DFT results

LaPdGa6 (space group #123), (001) slab, outermost layer Ga, subsurface 2 Ga by DFT-r2SCAN -> work function 4.22 eV
CdSiAsP (space group #9), oxygen substitutional on arsenic, Δμ at the growth limit of lowest defect ΔH_f by r2SCAN with HSE06 band edges -> formation energy with Fermi level at valence band top (charge +1) 1.44 eV, formation energy with Fermi level at valence band top (charge 0) 2.78 eV, formation energy with Fermi level at valence band top (charge -1) 3.81 eV, formation energy with Fermi level at valence band top (charge -2) 5.86 eV, formation energy with Fermi level at valence band top (charge -3) 7.67 eV
NiAs2O6 (space group #162), (0001) slab, outermost layer half a plane of Ni, subsurface 3 O by r2SCAN+U -> outer atoms move out from slab middle (Ni) -0.58 Å
LaRhP (space group #109), (112) slab, outermost layer P, subsurface La by DFT-r2SCAN -> work function 3.55 eV
Ga2AlSb3 (space group #119), neutral vacant aluminum site, aluminum-rich environment by r2SCAN+rVV10 -> formation energy 2.53 eV
CaMgSi (space group #62), vacant calcium site, Δμ at the growth limit of lowest defect ΔH_f by r2SCAN with HSE06 band edges -> formation energy with Fermi level at valence band top (charge 0) 1.57 eV, formation energy with Fermi level at valence band top (charge -1) 1.58 eV, formation energy with Fermi level at valence band top (charge -2) 1.61 eV
NbAs (space group #187), (10-10) slab, outermost layer As, subsurface Nb by DFT-r2SCAN -> work function 5.37 eV
Sr2Zr3O8 (space group #12), niobium substitutional on zirconium, Wyckoff site 4h, x = 0, y = 0.26, z = 0.5 by DFT-HSE06 (remark: further charges may be stable) -> transition level above valence band (+1/0) 4.06 eV, transition level below conduction band (+1/0) 1.44 eV, transition level above valence band (0/-1) 4.79 eV, transition level below conduction band (0/-1) 0.72 eV
Cu2ZnSiTe3S (space group #8), (11-1) slab, outermost layer Te, subsurface Si, from the bulk band edges by DFT-r2SCAN -> electron affinity 4.53 eV
Rb2TbYO4 (space group #164), magnesium substitutional on yttrium by DFT-HSE06 (remark: further charges may be stable; 4f levels left out) -> transition level above valence band (+1/-1) 1.03 eV, transition level below conduction band (+1/-1) 4.27 eV
Cu2(OH)3Cl (space group #11), (121) slab, outermost layer 3 O, subsurface H3Cl by r2SCAN+rVV10 -> tensile surface stress averaged over directions 0.5 N/m
Y0.75Ca0.25B6 (space group #221), randomly substituted solid solution by DFT-r2SCAN -> volume 9.8 Å³/atom
LaVO4 (space group #14) by r2SCAN with HSE06 band edges (remark: only lower bounds) -> p type limit above valence band 1.79 eV, n type limit below conduction band 0.05 eV
4H-SiC, fluorine substitutional on carbon adjacent to a scandium substitutional on silicon by DFT-HSE06 -> transition level above valence band (+2/+1) 1.47 eV, transition level below conduction band (+2/+1) 1.67 eV, transition level above valence band (+1/0) 1.59 eV, transition level below conduction band (+1/0) 1.55 eV, transition level above valence band (0/-1) 2.78 eV, transition level below conduction band (0/-1) 0.36 eV
SrCaNi (space group #11) by r2SCAN+rVV10 -> net magnetic moment 0.00 μB/atom
AgCd2InS4 (space group #121), (110) slab, outermost layer AgInS2, subsurface Cd2S2, from the bulk band edges by r2SCAN+rVV10 -> electron affinity 4.92 eV
monoclinic HfO2 (space group P21/c), Lu on Hf's site next to interstitial Cu by DFT-r2SCAN -> metastable transition level above valence band (0/-1) 4.32 eV, metastable transition level above valence band (-1/-2) 4.06 eV
4M-YSeF, nitrogen substitutional on selenium, 2e position (0.59, 0.25, 0.77), grown under conditions most conducive to this defect by r2SCAN with HSE06 band edges -> formation energy with Fermi level in mid gap 1.47 eV
Ruddlesden-Popper Sr2SnO4 (space group #139), nitrogen substitutional on oxygen, 4c position, (x, y, z) = (0, 0.5, 0), growth chemical potentials minimizing the defect's E_form by r2SCAN with HSE06 band edges (remark: further charges may be stable) -> formation energy with Fermi level in mid gap 2.69 eV
ordered Y3PSe1.5S0.5 (space group #12), (001) slab, outermost layer half a plane of S, subsurface Y by DFT-r2SCAN -> work function 3.36 eV
Sc5SiSe5 (space group #12) by DFT-r2SCAN -> volume 22.0 Å³/atom
monoclinic ZrO2 (space group P21/c), C on O's site next to Sc on Zr's site by DFT-r2SCAN -> binding energy (positive if they attract) (C_O(+2) + Sc_Zr(-1) → C_O–Sc_Zr(+1)) 0.91 eV, binding energy (positive if they attract) (C_O(-2) + Sc_Zr(-1) → C_O–Sc_Zr(-3)) -0.65 eV
Sr2CuMnO3S (space group #129), (100) slab, outermost layer Sr2CuMnO3S, subsurface Sr2CuMnO3S by DFT-r2SCAN -> tensile surface stress averaged over directions 0.8 N/m
BaMn3(PO4)3 (space group #74), (010) slab, outermost layer half a plane of O, subsurface half a plane of BaPO2, half a plane of O and MnO2, from the bulk band edges by DFT-HSE06 -> electron affinity 5.50 eV